First-principles data

r2SCAN meta-GGA gives Ca3CrN3 (#63) a formation energy from the elements of -1.09 eV per atom.
r2SCAN+U predicts that La2MoO5 (#83) has a G-modulus of 50 GPa and an E of 132 GPa.
PBEsol+DMFT at 600 K with a fixed double counting, paramagnetic gives Ni2CrS4 (Cm) (double counting: fixed, bands: pbesol, kelvin: 600) a paramagnetic DMFT band gap of 0.0 eV, a maximum persistent local magnetic moment along one axis in the paramagnetic state (DMFT) of 2.86 Bohr magnetons and a maximum DMFT instantaneous local moment √⟨m_z²⟩ of 3.16 Bohr magnetons.
the RPA on formation and cohesion (on r2SCAN's orbitals) predicts that Ca2OSb2Sr2 (#139) has a RPA cohesive energy of 3.88 eV per atom and a formation energy in the random phase approximation of -1.87 eV per atom.
r2SCAN meta-GGA predicts that OsTi3 (#225) has a bulk elastic modulus of 179 GPa.
r2SCAN+rVV10 predicts that the (11-1) surface of Cs2SiO2S (C2/m) has a VBM depth below vacuum of 3.63 eV.
r2SCAN+U predicts that Fe6O13Sr4 (#45) has a magnetic moment of 0.00 μB per atom.
r2SCAN meta-GGA predicts that Mg2O7V2 (#12) has a magnetic moment of 0.00 μB per atom.
r2SCAN meta-GGA gives the (3 1 0) surface plane of FeIrO4 (#109) a surface formation energy of 1.51 J/m².
HSE06 hybrid DFT predicts that AsInSe3 (#36) has a calculated Eg^dir of 1.63 eV.
r2SCAN+rVV10 predicts that AcOF (F-43m) has a calculated band gap Eg of 4.68 eV.
r2SCAN meta-GGA predicts that Ho5Re2O12 (C2/m) has a formation energy from the elements of -3.23 eV per atom.
r2SCAN meta-GGA predicts that the (3 1 0) surface plane of ordered Cd0.25Zn0.75S (#215) has a surface formation energy of 0.72 J/m².
r2SCAN meta-GGA gives the (0 0 1) surface plane of AgGa5S8 (#111) a VBM depth below vacuum of 5.47 eV.
r2SCAN meta-GGA predicts that B4MoTi3W2 (#38) has a G-modulus of 193 GPa and an E of 466 GPa.
r2SCAN meta-GGA predicts that the (1 1 0) surface plane of BaCu4S4 (#87) has a surface formation energy of 0.46 J/m².